Simulation summary

| Crystal | System | Method | Remark | Quadrupole coupling C_Q of ¹⁷O [MHz] | Field-gradient asymmetry η |
|---|---|---|---|---|---|
| melt-quenched amorphous InGaZnO4 (quench rate 270 K/ps) | O atom (bonded to 2 In and 1 Ga; to 2 In, 1 Ga and 1 Zn without the defect; 3.05 Å from the defect) at interstitial H (charge -1; as a hydroxyl; nearest metals Zn at 2.5 Å, Ga at 2.8 Å, In at 2.9 Å, Zn at 3.0 Å and Ga at 3.1 Å) | r2SCAN | such values missed their lab check; a learned potential made the glass; metals trap two of the electrons, and in HSE06 such forms are almost never as stable as charge +1; includes a lasting rearrangement of the glass | -3.61 | 0.81 |